DFT results

r2SCAN run on SnZnSc₂ (No. 123) finished: Sc-site μ_spin magnitude (incl. SOC) = 0.36 μB
r2SCAN+U run on CaFeSnP₃O₁₂ (No. 161) finished: Fe-site μ_spin magnitude (incl. SOC) = 4.04 μB
r2SCAN run on Zr3Ti2Pt3 (P63/mcm) finished: Ti-site μ_spin magnitude (incl. SOC) = 0.34 μB
r2SCAN+U run on Rh₂MnTeO₈ (No. 10) finished: Mn-site μ_spin magnitude (incl. SOC) = 3.34 μB, Rh-site μ_spin magnitude (incl. SOC) = 0.18 μB, total spin magnetic moment with spin-orbit coupling = 3.01 μB per formula unit
r2SCAN+rVV10 run on UAcRb₂Te₄ (No. 10) finished: U-site μ_spin magnitude (incl. SOC) = 2.69 μB, total spin magnetic moment with spin-orbit coupling = 2.89 μB per formula unit
r2SCAN run on TaCuBa₂S₆ (No. 164) finished: Cu-site μ_spin magnitude (incl. SOC) = 0.34 μB
r2SCAN run on Sc₆CBi₂ (No. 225) finished: Sc-site μ_spin magnitude (incl. SOC) = 0.34 μB, total spin magnetic moment with spin-orbit coupling = 4.50 μB per formula unit
r2SCAN+rVV10 run on PuLiCsCl₆ (No. 163) finished: Pu-site μ_spin magnitude (incl. SOC) = 3.67 μB, total spin magnetic moment with spin-orbit coupling = 3.86 μB per formula unit
r2SCAN+U+rVV10 run on Tl3Cu2PdBr8 (P-3m1) finished: Pd-site μ_spin magnitude (incl. SOC) = 0.44 μB, total spin magnetic moment with spin-orbit coupling = 0.85 μB per formula unit
r2SCAN run on Mn₂PaSi₂C (No. 123) finished: Mn-site μ_spin magnitude (incl. SOC) = 2.29 μB
r2SCAN run on IrLaSrO₆ (No. 163) finished: Ir-site μ_spin magnitude (incl. SOC) = 0.70 μB, total spin magnetic moment with spin-orbit coupling = 1.84 μB per formula unit
r2SCAN+U run on Ta₂Ni₄O₉ (No. 165) finished: Ni-site μ_spin magnitude (incl. SOC) = 1.69 μB
r2SCAN run on PtPd₃Ni₂ (No. 12) finished: Ni-site μ_spin magnitude (incl. SOC) = 1.05 μB, Pd-site μ_spin magnitude (incl. SOC) = 0.26 μB, Pt-site μ_spin magnitude (incl. SOC) = 0.39 μB, total spin magnetic moment with spin-orbit coupling = 3.08 μB per formula unit
r2SCAN+U run on MnCa₂SbO₆ (No. 2) finished: Mn-site μ_spin magnitude (incl. SOC) = 3.35 μB
r2SCAN run on Sn₂CoZr₃ (No. 62) finished: Co-site μ_spin magnitude (incl. SOC) = 1.42 μB
r2SCAN+rVV10 run on AmLaI₄ (No. 15) finished: Am-site μ_spin magnitude (incl. SOC) = 6.59 μB